PBE predicts that ordered AlP0.2As0.8 (I-4m2, tetragonal) has a D_calc of 3.364 g/cc, an avg. NN distance rNN of 2.456 Å, a unit-cell parameter a of 4.023 Å, a unit-cell edge length c of 28.39 Å and a mean distance between the aluminum site and the 4 closest atoms of 2.462 Å.

PBEsol predicts that Ta2MoCo9 (R3m, rhombohedral) has a D_calc of 12.03 g/cc, an avg. NN distance rNN of 2.449 Å, a unit-cell parameter a of 5.067 Å, a unit-cell edge length c of 18.40 Å and a mean distance between the molybdenum site and the 12 closest atoms of 2.527 Å.

rev-vdW-DF2 predicts that Pb4C3Ge (P3m1, trigonal) has a D_calc of 8.863 g/cc, an avg. NN distance rNN of 2.373 Å, a unit-cell parameter a of 3.891 Å, a unit-cell edge length c of 13.39 Å and an average first-shell bond length around the Pb site of 2.349 Å.

PBEsol gives K3As (Fm-3m, cubic) (under biaxial strain of +2% in the (110) plane) a D_calc of 2.391 g/cc, an avg. NN distance rNN of 3.473 Å, a shortest K–X distance (X in the first shell) of 3.466 Å, a d_max from K to its first coordination shell of 3.560 Å and a lattice strain Δd/d0 of the (110) planes of -0.967 %. As measured, unstrained K3As (P63/mmc) has a density of 2.14 g/cm³.

PBEsol gives GeSiC2 (R3m) a D_calc of 4.662 g/cc, an avg. NN distance rNN of 1.905 Å, a unit-cell parameter a of 3.155 Å, a unit-cell edge length c of 15.46 Å and a mean distance between the germanium site and the 4 closest atoms of 1.958 Å.

PBEsol gives Sn2GeC5 (Pmm2, orthorhombic) a D_calc of 5.252 g/cc, an avg. NN distance rNN of 1.786 Å, a unit-cell parameter a of 2.623 Å, a b-axis length of 6.837 Å, a unit-cell edge length c of 6.525 Å and a mean distance between the carbon site and the 4 closest atoms of 1.810 Å.

PBEsol predicts that wurtzite BeS has a D_calc of 2.402 g/cc, an avg. NN distance rNN of 2.095 Å, a unit-cell parameter a of 3.414 Å, a unit-cell edge length c of 5.628 Å and a mean distance between the sulfur site and the 4 closest atoms of 2.097 Å. When BeS (ZnS type, F-43m) is measured, the density is 2.36 g/cm³.

PBEsol predicts that Heusler TiFe2Sn (under biaxial strain of -0.5% in the (001) plane) has a D_calc of 8.793 g/cc, an avg. NN distance rNN of 2.575 Å, a shortest Sn–X distance (X in the first shell) of 2.575 Å, a d_max from Sn to its first coordination shell of 2.575 Å and a lattice strain Δd/d0 of the (001) planes of 0.366 %.

PBE predicts that Li2ScTaRh4 (R-3m, rhombohedral) has a D_calc of 9.171 g/cc, an avg. NN distance rNN of 2.630 Å, a unit-cell parameter a of 4.375 Å, a unit-cell edge length c of 21.34 Å and a mean distance between the tantalum site and the 8 closest atoms of 2.647 Å.

PBEsol gives In2B3Sb5 (R3m, rhombohedral) a D_calc of 6.228 g/cc, an avg. NN distance rNN of 2.389 Å, a unit-cell parameter a of 3.559 Å, a unit-cell edge length c of 63.51 Å and a mean distance between the boron site and the 4 closest atoms of 2.227 Å.

PBE gives LiCdC12 (P6/mmm, hexagonal) a D_calc of 2.232 g/cc, an avg. NN distance rNN of 1.704 Å and a unit-cell parameter a of 4.296 Å.

PBEsol gives rhombohedral Sb (R-3m, rhombohedral) a D_calc of 6.769 g/cc, an avg. NN distance rNN of 2.931 Å, a unit-cell parameter a of 4.327 Å, a unit-cell edge length c of 11.05 Å and a smallest separation between any antimony atom and another atom of 2.931 Å. In experiments on it, the density is 6.68 g/cm³ (alpha (grey), rhombohedral, 298 K) and a = 4.299, c = 11.25 Å (trigonal, hexagonal axes).

PBEsol predicts that GeSn4C (Cm, monoclinic) has a D_calc of 6.104 g/cc, an avg. NN distance rNN of 2.293 Å, a unit-cell parameter a of 13.73 Å, a b-axis length of 4.094 Å, a unit-cell edge length c of 5.981 Å and an angle β between the conventional lattice vectors a and c of 115.1 degrees.

PBE gives Pb2SbTaO6 (Fm-3m) a D_calc of 8.807 g/cc, an avg. NN distance rNN of 2.223 Å, a unit-cell parameter a of 8.496 Å and a mean distance between the antimony site and the 6 closest atoms of 2.254 Å.

PBEsol gives L12 LaPd3 (under biaxial strain of -2% in the (001) plane) a D_calc of 10.86 g/cc, an avg. NN distance rNN of 2.876 Å, a shortest La–X distance (X in the first shell) of 2.876 Å, a d_max from La to its first coordination shell of 2.936 Å and a lattice strain Δd/d0 of the (001) planes of 2.060 %.

PBE gives SnGeO3 (R32) a D_calc of 6.146 g/cc, an avg. NN distance rNN of 2.035 Å, a unit-cell parameter a of 5.634 Å, a unit-cell edge length c of 14.11 Å and a mean distance between the tin site and the 3 closest atoms of 2.297 Å.

PBEsol gives CdPb2SeTe2 (P3m1, trigonal) a D_calc of 6.111 g/cc, an avg. NN distance rNN of 2.886 Å, a unit-cell parameter a of 4.548 Å, a unit-cell edge length c of 13.06 Å and a mean distance between the lead site and the 4 closest atoms of 3.041 Å.

PBEsol predicts that MnNi3Al2 (I4/mmm, tetragonal) (I4/mmm configuration, 56% heteroatomic pairs) has a D_calc of 6.733 g/cc, an avg. NN distance rNN of 2.466 Å, a unit-cell parameter a of 4.028 Å and a unit-cell edge length c of 17.32 Å.

PBEsol gives Bi2RuVO6 (P4/mmm, tetragonal) a D_calc of 9.383 g/cc, an avg. NN distance rNN of 2.080 Å, a unit-cell parameter a of 5.436 Å, a unit-cell edge length c of 3.988 Å and a mean distance between the vanadium site and the 6 closest atoms of 1.921 Å.

PBEsol predicts that Ta4WC5 (R-3m, rhombohedral) has a D_calc of 14.85 g/cc, an avg. NN distance rNN of 2.207 Å, a unit-cell parameter a of 3.129 Å, a unit-cell edge length c of 38.27 Å and a mean distance between the tantalum site and the 6 closest atoms of 2.218 Å.

PBEsol gives Sr2HfNbO6 (P4/mmm, tetragonal) a D_calc of 6.743 g/cc, an avg. NN distance rNN of 2.190 Å, a unit-cell parameter a of 4.053 Å, a unit-cell edge length c of 8.133 Å and a mean distance between the niobium site and the 4 closest atoms of 2.018 Å.

PBEsol gives TaW4C5 (P-6m2, hexagonal) a D_calc of 15.44 g/cc, an avg. NN distance rNN of 2.190 Å, a unit-cell parameter a of 2.922 Å, a unit-cell edge length c of 14.20 Å and a mean distance between the tantalum site and the 6 closest atoms of 2.254 Å.

PBEsol gives ZrGeO4 (P4/nbm, tetragonal) a D_calc of 6.144 g/cc, an avg. NN distance rNN of 1.860 Å, a unit-cell parameter a of 5.119 Å, a unit-cell edge length c of 4.701 Å and a mean distance between the germanium site and the 4 closest atoms of 1.793 Å.

PBEsol gives PtCo3SiS2 (R-3m, rhombohedral) a D_calc of 8.435 g/cc, an avg. NN distance rNN of 2.256 Å, a unit-cell parameter a of 4.852 Å, a unit-cell edge length c of 13.44 Å and a mean distance between the silicon site and the 8 closest atoms of 2.534 Å.